Computed values

- trigonal PtNbSTe3 [P3m1]: HSE06 theoretical band gap 0.00 eV
- MnFe4Pt3 [Pm], -1% biaxial strain in the (001) plane: PBEsol theoretical band gap 0.00 eV
- Na2MgTiS4 [I-42m]: HSE06 theoretical band gap 2.90 eV
- tetragonal Al6CuPtIr [P4mm]: HSE12s theoretical band gap 0.00 eV
- orthorhombic AlIn3P2Sb2 [Amm2]: PBE0 theoretical band gap 1.30 eV
- hexagonal InMg3N3 [P63/mmc]: HSE06 theoretical band gap 0.83 eV
- rhombohedral Li5Ge [R32]: WC theoretical band gap 0.00 eV
- trigonal CdAgNaSeS [P3m1], -1.5% axial strain in the [1-100] direction: M06 theoretical band gap 1.51 eV
- Mg4Pd3Cd [R-3m], on the lattice of Mg4Pd3Zn: PBEsol theoretical band gap 0.00 eV
- monoclinic PtNi2IrSc2 [C2/c], [001]–[010] shear strain: +1.12%: HISS theoretical band gap 0.00 eV
- Sr2MgPb3 [Cm]: r²SCAN theoretical band gap 0.00 eV
- KCr2F7 [Cmmm]: PBEsol+DMFT (remark: not the ground state) theoretical band gap 2.73 eV